r²SCAN gives SrRh5Sb3 (space group No. 63) a plasma frequency ωp of 2.19 eV, an RMS Fermi velocity of 2.80 ×10⁵ m/s, a ρλ of 31.4 ×10⁻¹⁶ Ω m², a lowest Drude plasma frequency of 1.64 eV, a highest plasma frequency ωp in any direction of 2.51 eV and a ρ0λ along the best axis of 25.7 ×10⁻¹⁶ Ω m².

r²SCAN predicts that La6Mg23Ir (space group Fm-3m) has a reflectance at 450 nm of 60 %, a reflectance at 550 nm of 70 %, a reflectance at 633 nm of 72 % and a reflectance at 650 nm of 71 %.

r²SCAN gives CaMgPt4 (space group No. 216) a Vzz at the Ca nucleus of 0.00 ×10²¹ V/m² and a Vzz at the Mg nucleus of 0.00 ×10²¹ V/m².

r2SCAN+rVV10 shifted to the HSE06 gap predicts that NpO2I (space group No. 11) has a static refractive index n(0) of 2.57, an ε_inf of 6.63, a real refractive index (589 nm) of 3.25, an optical birefringence (λ → ∞) of 0.335, a birefringence at 589 nm of 1.154 and an energy at which direct absorption first reaches 1 per micrometre of 1.40 eV.